Computed values

| compound | symmetry | system | theory | result |
|---|---|---|---|---|
| KLi2SbS4 | I-42m, #121 | - | r²SCAN | band gap temperature coefficient near 300 K at fixed lattice (r2SCAN phonons) -0.902 meV/K |
| Sr3Sc2O6(100) | I4/mmm, #139 | - | r²SCAN | surface energy 0.91 J/m² |
| CaMg3Zn12Te16 | I-4m2, #119 | - | HSEsol | ΔHf -0.70 eV/atom |
| Ti3PtC2 | P63/mmc, #194 | - | r²SCAN | ΔHf -0.96 eV/atom |
| Sr3MoO6 | R-3, #148 | W incorporated on the Mo sublattice (W_Mo) | r2SCAN, against HSE06's band edges | defect emission peak energy 1.72 eV; classical energy barrier to non-radiative capture at the defect 0.53 eV |
| ScHf6N(312) | C2/c, #15 | - | r²SCAN | surface energy 1.95 J/m² |
| AuMo6Se8 | R-3 | - | r²SCAN | atomic volume 21.1 Å³ per atom |
| bismuth silicon oxide (Bi12SiO20) | I23, #197 | neutral missing O atom (v_O) | r²SCAN | vacancy-induced Δμ_tot 0.00 μB |